Calculated properties

## the aqueous cleavage of the Si-N bond of SiCl(OH)2-NHSiH3 (a cluster model of nitride with leftover Cl) by HO2⁻ (keeping its O-O bond), 3 further explicit waters, etchant at 1 mol/L, associative path
DLPNO-CCSD(T)/CBS//B3LYP-D4 plus ωB97M-V/SMD solvation results
remark: this method missed its lab check
relative Gibbs energy of the pre-reactive complex (25 °C, separated reactants as zero): -26.3 kJ mol⁻¹
ΔG_TS1 relative to the sum of the isolated reactants (Si–O bond making, T = 25 °C): 20.4 kJ mol⁻¹
free-energy difference at 25 °C (first intermediate, an adduct, minus separated reactants): -33.9 kJ mol⁻¹
relative Gibbs energy of TS2 (hydrogen transfer, 25 °C, separated reactants as zero): 32.0 kJ mol⁻¹
second-intermediate free energy referenced to the free reactants (adduct, 25 °C): 1.4 kJ mol⁻¹
ΔG(TS3, H transfer) vs. separated reactants at 25 °C: 25.1 kJ mol⁻¹

## the aqueous cleavage of the Ge-Si bond of GeH3-SiH3 (a cluster model of SiGe) by NH2O⁻, 3 further explicit waters, etchant at 1 mol/L, direct path with no adduct
PBE0-D3(BJ)/SMD//B3LYP-D4 results
remark: this method missed its lab check
relative Gibbs energy of the pre-reactive complex (25 °C, separated reactants as zero): 29.0 kJ mol⁻¹
Gibbs free energy of the intermediate (bond cleaved, new group on the central atom) relative to the separated reactants at 25 °C: 104.6 kJ mol⁻¹
relative Gibbs energy of TS2 (hydrogen transfer, 25 °C, separated reactants as zero): 122.5 kJ mol⁻¹
relative Gibbs energy of the post-reaction complex (25 °C, separated reactants as zero): 38.3 kJ mol⁻¹

## Si-C bond breaking by NH₂O⁻ in the water-solvated Si(OH)₂F-CH₃ cluster model of a low-permittivity organosilicate, 3 further explicit waters, etchant at 1 mol/L, associative path
ωB97M-V/C-PCM//B3LYP-D4 results
remark: this method missed its lab check
relative Gibbs energy of the pre-reactive complex (25 °C, separated reactants as zero): -37.6 kJ mol⁻¹
ΔG_TS1 relative to the sum of the isolated reactants (Si–O bond making, T = 25 °C): 8.5 kJ mol⁻¹
free-energy difference at 25 °C (first intermediate, an adduct, minus separated reactants): -20.9 kJ mol⁻¹
Gibbs free energy of TS2 (Si–O bond formation with H transfer) relative to the separated reactants at 25 °C: 68.6 kJ mol⁻¹
second-intermediate free energy referenced to the free reactants (adduct, 25 °C): 51.4 kJ mol⁻¹
G_rel(TS3) referenced to separated reactants, Si-C bond cleavage plus H transfer, 25 °C: 114.0 kJ mol⁻¹

## Si-Si bond cleavage in Si(SiH₃)F₂-SiH₃ (a cluster model of silicon) by F⁻ in aqueous solution, 6 further explicit waters, etchant at 1 mol/L, associative path
PBE0-D3(BJ)/SMD//B3LYP-D4 results
remark: this method missed its lab check
relative Gibbs energy of the pre-reactive complex (25 °C, separated reactants as zero): 19.6 kJ mol⁻¹
Gibbs energy of the first transition state relative to the separated reactants (Si-F forms and Si-O forms, 25 °C): 54.3 kJ/mol
free-energy difference at 25 °C (first intermediate, an adduct, minus separated reactants): 18.8 kJ mol⁻¹
free energy of the second transition state (Si–Si bond breaking) with respect to the isolated reactants at 25 °C: 55.5 kJ mol⁻¹
Gibbs free energy of the second intermediate (bond cleaved, new group on the central atom) relative to the separated reactants at 25 °C: 34.3 kJ mol⁻¹
ΔG(TS3, H transfer) vs. separated reactants at 25 °C: 34.0 kJ mol⁻¹